Computed values

With DFT (r2SCAN), we obtain for Pt4YZn [F-43m] an Y 4d orbital occupancy per atom of 2.2, a band center ε_4d − E_F of occupied Y states of -3.18 eV, a Pt 5d orbital occupancy per atom of 9.0, a band center ε_5d − E_F of occupied Pt states of -3.47 eV, a Zn 3d orbital occupancy per atom of 10 and a band center ε_3d − E_F of occupied Zn states of -7.42 eV.
With DFT (r2SCAN), we obtain for PbUSiO6·H2O [P21/c] a 11 component of the elastic stiffness tensor in Voigt notation of 90.3 GPa, a 12 component of the elastic stiffness tensor in Voigt notation of 41.8 GPa, a 13 component of the elastic stiffness tensor in Voigt notation of 28.0 GPa, a 22 component of the elastic stiffness tensor in Voigt notation of 164 GPa, a 23 component of the elastic stiffness tensor in Voigt notation of 52.8 GPa and a 33 component of the elastic stiffness tensor in Voigt notation of 154 GPa.
Calculations on Zn(H2PO4)2·2H2O [P2_1/c] with r2SCAN+rVV10 yield a first-neighbor distance r(H–O) of 0.99 angstrom, a first-neighbor distance r(P–O) of 1.51 angstrom and a first-neighbor distance r(Zn–O) of 2.09 angstrom.
Calculations on Au2LaPt3 [P6/mmm] with DFT (r2SCAN) yield a resistivity–mean free path product along the worst axis of 19.3 ×10⁻¹⁶ Ω m².
With DFT (r2SCAN), we obtain for BiGaHf2Pd2 [I-42d] an energy separation between the two highest valence bands of 0.00 eV.
Calculations on calcite-type BO3V [R-3c] with r2SCAN+U yield a VBM offset between the two spin channels of 1.86 eV and an onset of opposite-spin states above the bottom of the conduction band of 1.51 eV.
With DFT (r2SCAN), we obtain for CoIrSb6 [C2/m] a conduction-band effective mass along a of 0.083 m0, an out-of-plane (⊥ ab) electron effective mass m* of 0.20 m0 and a conduction-band effective mass along b of 0.42 m0.
With DFT (r2SCAN), we obtain for Ca2TeO5 [C2/c] a Te 5s orbital occupancy per atom of 0.7, a tellurium 5s band centre (filled states only, valence band top at zero) of -9.34 eV, a Te 5p orbital occupancy per atom of 1.2, a tellurium 5p band centre (filled states only, valence band top at zero) of -5.26 eV, an O 2p orbital occupancy per atom of 5.2 and an oxygen 2p band centre (filled states only, valence band top at zero) of -2.26 eV.